DFT results

r2SCAN+rVV10 predicts that the reaction O-H* + HfCp(NMe2)3 → O-Hf(NMe2)3* + CpH (first ligand exchange) on silanol-terminated SiO2(101) in the α-cristobalite structure, αOH = 4.9 OH/nm² (single silanols only) (surface supercell of 1.63 nm²) (remark: this method missed its lab check on barriers; a higher saddle may lie on the way) has a barrier height referenced to the adsorbed state of 0.87 eV and a transition-state energy relative to the separated reactants of -0.22 eV.
DFT-PBEsol predicts that a single Cu adatom on bare monoclinic HfO2(-111) (unreacted with the surface) (remark: the same calculation in r2SCAN+rVV10 missed its lab check) has an adsorption energy relative to the isolated gas-phase atom (positive = exothermic) of 1.47 eV.
DFT (r2SCAN) gives an O atom (bonded to 2 In and 2 Zn; 2.81 Å from the defect) at an O vacancy holding two H (charge 0; as two H on metals; the missing O was bonded to 1 In, 1 Ga and 2 Zn; nearest metals Zn at 1.9 Å, Ga at 1.9 Å, Zn at 2.2 Å, In at 2.8 Å and Ga at 3.4 Å) in non-crystalline In–Ga–Zn oxide with [In]:[Ga]:[Zn] = 3:1:2 (remark: such values missed their lab check; a learned potential made the glass) a nuclear quadrupole coupling constant C_Q of ¹⁷O of -1.17 MHz and a quadrupolar asymmetry parameter ηQ of 0.82.
HSE06 on r2SCAN geometries predicts that a Ga atom (bonded to 5 O; 3.42 Å from the defect) at an O vacancy (charge 0; the missing O was bonded to 3 In and 1 Zn; nearest metals In at 1.7 Å, In at 2.1 Å, Zn at 2.3 Å, In at 2.4 Å and Zn at 3.3 Å) in amorphous In-Ga-Zn oxide (In:Ga:Zn = 4:1:1) (remark: such values missed their lab check; a learned potential made the glass; it may ionize in a larger cell; the sign means little, as η is near 1) has a C_Q(⁷¹Ga) of 12.6 MHz.
transition-state theory on optB88-vdW//r2SCAN+rVV10 predicts that the reaction MoO2Cl2 → MoO2Cl* + Cl* at a full inhibitor layer of (dimethylamino)trimethylsilane (bound by SiMe3(NMe2) → SiC5H14N* + ½ H2; 1.9 per nm²), less one molecule per cell, on clean (0001) surface of ruthenium (1.57 nm² surface unit cell, gas-phase pressure of 10 Pa) (remark: not checked against measurements; an upper limit; with estimated vibrations) has a log10 of the reaction probability at 400 °C of 0.0.
r2SCAN+rVV10 gives SiMe3(NMe2) adsorbed on fluorinated anatase TiO2(101), with 5.2 terminal F and 5.2 bridging F per nm² (molecular adsorption, coverage 0.86 nm⁻²) (remark: the gap nearly closes, so it's sensitive to the cell and method) a min. nonbonded d(H···Ti), H in adsorbate, Ti in surface of 3.29 angstrom, a largest Δr(Si–N) upon adsorption of 0.043 angstrom, a largest Δr(Si–C) upon adsorption of -0.014 angstrom and a largest Δr(C–N) upon adsorption of -0.010 angstrom.
ωB97X-D3(BJ) gives the gas-phase reaction Hf(CH3O)3Cp + Si(OH)(CH3)(OSiH3)2 → Hf(OSi(CH3)(OSiH3)2)(CH3O)3 + CpH (second reactant: a molecular model of a silanol beside a methyl; surface modeled: a low-k organosilicate) a length of the newly formed Hf–O bond in the first product of 1.98 angstrom, a Mayer bond order of the new Hf-O bond in the first product of 0.92, a Hirshfeld atomic charge of hafnium in product 1 of 0.85 e, a d(H–C) of the new bond in the second product of 1.11 angstrom and a H–C Mayer bond order in the second product (new bond) of 0.92.
HSE06 on r2SCAN geometries gives an O atom (bonded to 1 In and 3 Zn; 3.99 Å from the defect) at an O vacancy holding two H (charge +2; as one H on metal and a hydroxyl; the missing O was bonded to 1 In and 2 Zn; nearest metals Zn at 1.9 Å, In at 2.2 Å, Zn at 2.4 Å, In at 3.1 Å and Zn at 3.6 Å) in non-crystalline In–Ga–Zn oxide with [In]:[Ga]:[Zn] = 2:1:3 (remark: such values missed their lab check; a learned potential made the glass; the sign means little, as η is near 1) a nuclear quadrupole coupling constant C_Q of ¹⁷O of -1.68 MHz.